Simulation summary

(101)-oriented alpha-cristobalite SiO2 with 4.9 Q3 Si-OH surface sites per nm², band of the Hf-O stretch of OH bonded to Hf (the 3rd highest in wavenumber of 3 such; one mode per cell) at the reacting site after the step O-Hf(C5H5)(OH)2* + H2O → O-Hf(OH)3* + CpH (earlier: HfCp(NMe2)3 binds at O-H and loses NMe2 as HNMe2, then H2O replaces the grafted group's NMe2 with OH, releasing HNMe2 (twice)), cell area 1.6 nm² by rev-vdW-DF2 (remark: the product may have lower forms) -> mean length of the stretching bonds 2.013 Å